DFT results

crystal & space group & theory & remark & formation energy [eV atom⁻¹] \\
\hline
Fe5Co4Ni & P4/mmm & DFT (PBE) & - & -0.03 \\
B₂PSb & No. 160 & DFT-LDA & doubtful: it includes the strain energy of another functional's geometry & 0.12 \\
TiSnS₄ & No. 74 & DFT-LDA & - & -1.00 \\
MoReTe₄ & No. 187 & rSCAN & doubtful: it includes the strain energy of another functional's geometry & -0.06 \\
TiTaRu₂ & No. 123 & AM05 & - & -0.52 \\
ordered MnGa₀.₅Al₀.₅Ge & No. 99 & MACE-MPA-0 (machine-learned potential) & - & -0.20 \\
GeSi3O8 & P3 & DFT-LDA & - & -2.79 \\
NbMoSe₂Te₂ & No. 187 & DFT-LDA & doubtful: it includes the strain energy of another functional's geometry & -0.60 \\
RuCo₂PdSi₈ & No. 123 & DFT (PBE) & - & -0.36 \\
Y₂BiP₃ & No. 187 & PET-MAD-S 1.6 (machine-learned potential) & - & -1.00 \\
PtFeCoNi & No. 25 & DFT (PBE) & doubtful: it includes the strain energy of another functional's geometry & -0.05 \\
TiPt₃S₄Se₄ & No. 10 & DFT-LDA & doubtful: it includes the strain energy of another functional's geometry & -0.60 \\